crystal & case & functional & remark & upper-bound log10 k(p→∞) at 200 °C, with k in s⁻¹ & upper-bound log10 k(p→∞) at 300 °C, with k in s⁻¹ & upper-bound log10 k(p→∞) at 400 °C, with k in s⁻¹ \\
\hline
gas-phase reaction Te(CF3)2 → Te(CF3) + CF3 & - & a collision-limit estimate on ωB97M(2)//PBE0-D3(BJ) & not checked against measurements; spin-orbit coupling is treated only roughly & -4.5 & -0.3 & 2.6 \\
gas-phase reaction WOCl4(OH2) → WOCl4 + H2O & - & a collision-limit estimate on ωB97M-V//PBE0-D3(BJ) & not checked against measurements & 9.9 & 11.0 & 11.8 \\
gas-phase reaction Mo(iPr-amd)3 → Mo(iPr-amd)2 + iPr-amd & iPr-amd: N,N'-diisopropylacetamidinato & a collision-limit estimate on ωB97M(2)//PBE0-D3(BJ) & not checked against measurements & -20.9 & -13.3 & -8.0 \\
gas-phase reaction [ZnCl(OH)]2 → 2 ZnCl(OH) & - & a collision-limit estimate on ωB97M-V//PBE0-D3(BJ) & not checked against measurements & -0.6 & 2.7 & 5.0 \\